DFT results

wurtzite GaN (space group P6_3mc), defect pair of a Fe dopant on a Ga site and a Ge dopant on a Ga site (FeGa–GeGa), charge +1, spin 5/2, about Cs symmetry, nucleus: Ga with 4 N at 1.94 to 1.95 Å, 3.19 Å from the atom with the most spin, mean of 2 alike | PBEsol on HSE06 geometries | C_Q(⁶⁹Ga): -2.83 MHz | N↑ − N↓ in the atom's Voronoi cell: 0.015 electrons
monoclinic Ga2O3, defect pair of a Li dopant on a Ga site and a Si dopant on a Ga site (LiGa–SiGa), charge +1, spin 1, on the Ga site with 4 O at a mean 1.84 Å and the Ga site with 4 O at a mean 1.84 Å, about C1 symmetry, nucleus: Ga with 6 O at 1.93 to 2.07 Å, 2.03 Å from the atom with the most spin | HSE06 hybrid DFT | C_Q(⁶⁹Ga): 13.7 MHz | EFG asymmetry parameter η: 0.64 | N↑ − N↓ in the atom's Voronoi cell: -0.007 electrons | integrated s spin density inside the atomic PAW sphere: -0.004 electrons | l = 1 component of the spin population in the atom's PAW sphere: -0.007 electrons